| compound | space group | case | method | remark | result |
|---|---|---|---|---|---|
| YZr5N6 | C2/m | (010) surface, 4.9 Å film | r2SCAN+SOC | - | density of states within about 0.2 eV of the Fermi level 0.581 states/eV per atom |
| AgCu9 | P4/m | (110) surface, 12.2 Å film | PBEsol+D3 | doubtful | density of states within about 0.2 eV of the Fermi level 0.280 states/eV per atom |
| WSi2C3 | Imm2 | (010) surface, 9.6 Å film | DFT-HSE06 | - | density of states within about 0.2 eV of the Fermi level 0.173 states/eV per atom |
| Ta2WMo8(100) surface | No. 12 | slab thickness = 15.5 Å | r2SCAN+SOC | - | density of states within about 0.2 eV of the Fermi level 0.662 states/eV per atom |
| PtAg(10-11) surface | No. 164 | slab thickness = 9.3 Å | DFT-PBEsol | - | density of states within about 0.2 eV of the Fermi level 0.830 states/eV per atom |
| YCo2In(001) surface | No. 51 | slab thickness = 7.1 Å | DFT-HSE06 | - | density of states within about 0.2 eV of the Fermi level 0.396 states/eV per atom; spin polarisation near the Fermi level 1.94 %; largest spin moment on one atom 2.066 μB |
| MnCo4 | No. 87 | - | DFT (LDA) | - | density of states within about 0.2 eV of the Fermi level 1.964 states/eV per atom; spin polarisation near the Fermi level -0.11 %; largest spin moment on one atom 2.178 μB |
| BaZnIn4(110) surface | No. 63 | slab thickness = 4.5 Å | HSE12s | - | density of states within about 0.2 eV of the Fermi level 0.474 states/eV per atom |
| Co2AgCu | R-3m | - | DFT-HSE06 | - | density of states within about 0.2 eV of the Fermi level 0.419 states/eV per atom; spin polarisation near the Fermi level -49.54 %; largest spin moment on one atom 2.146 μB |
| Ca2AgIn | Fm-3m | (110) surface, 5.3 Å film | DFT-r2SCAN | doubtful | density of states within about 0.2 eV of the Fermi level 0.469 states/eV per atom |
| Rh2Cu5(100) surface | No. 15 | slab thickness = 11.4 Å | mBEEF | - | density of states within about 0.2 eV of the Fermi level 0.972 states/eV per atom |
| TiTaMo4(010) surface | No. 65 | slab thickness = 14.3 Å | DFT-r2SCAN | - | density of states within about 0.2 eV of the Fermi level 1.137 states/eV per atom |
| Ba2LuWO6(110) surface | No. 225 | slab thickness = 5.9 Å | DFT-HSE06 | - | density of states within about 0.2 eV of the Fermi level 0.249 states/eV per atom |
| NbMnAs(10-10) surface | No. 189 | slab thickness = 22.3 Å | DFT-PBEsol | not the ground state; doubtful | density of states within about 0.2 eV of the Fermi level 0.714 states/eV per atom; spin polarisation near the Fermi level -6.35 %; largest spin moment on one atom 2.937 μB |
| Pt5In(100) surface | No. 12 | slab thickness = 9.2 Å | r2SCAN+SOC | - | density of states within about 0.2 eV of the Fermi level 1.025 states/eV per atom |
| Mg2Zn3Ga4(110) surface | No. 69 | slab thickness = 8.8 Å | HISS | doubtful: the cells may differ in a second way, such as a distortion that only some of them made, so their differences needn't come from the stated change | density of states within about 0.2 eV of the Fermi level 0.255 states/eV per atom |